{"formula": "Ba2YCrO6", "sg": "No. 225", "xc": "r2SCAN+U", "gap slope with pressure [meV/GPa]": 0.7, "calculated gap slope with log volume [eV]": -0.11, "calculated least direct gap slope with log volume [eV]": -0.24, "log moment slope with log volume": 1.13, "hydrostatic bulk modulus [GPa]": 151}
{"formula": "C16H16NOP", "sg": "P21", "xc": "DFT-HSE06", "calculated least direct gap [eV]": 3.96, "calculated band gap with spin-orbit coupling [eV]": 3.96}
{"formula": "PZO", "sg": "No. 14", "xc": "DFT-r2SCAN", "bulk over shear modulus": 2.23, "longitudinal sound speed [km/s]": 4.38, "transverse sound speed [km/s]": 2.32, "mean sound speed [km/s]": 2.59, "Debye temperature [K]": 313, "minimum lattice thermal conductivity [W/(m K)]": 0.82}
{"formula": "Sc6PdSn2", "sg": "No. 189", "xc": "DFT-r2SCAN", "wavelength (dip in reflectance) [nm]": 620, "reflectance (dip in reflectance) [%]": 38}
{"formula": "SrCuIrO5", "sg": "No. 15", "xc": "r2SCAN+U", "magnetic moment [μB/atom]": 0.00}
{"formula": "CaSc5S6", "sg": "No. 12", "xc": "DFT-r2SCAN", "interband ε2 (3 eV)": 0.54, "interband ε2 (5 eV)": 5.6}
{"formula": "Cu2PdSiS4", "sg": "No. 121", "xc": "DFT-r2SCAN", "field gradient Vzz (S) [×10²¹ V/m²]": 7.46, "field gradient's asymmetry (S)": 0.73, "quadrupole coupling size (S) [MHz]": 12.5, "highest NQR line (S) [MHz]": 6.79}
{"formula": "Pr2BiO2", "sg": "No. 139", "xc": "DFT-r2SCAN", "interband ε2 (0.5 eV)": 5.4, "interband ε2 (0.75 eV)": 1.3, "interband ε2 (1 eV)": 0.50, "interband ε2 (1.25 eV)": 0.25, "interband ε2 (1.5 eV)": 0.22, "interband ε2 (2 eV)": 0.13}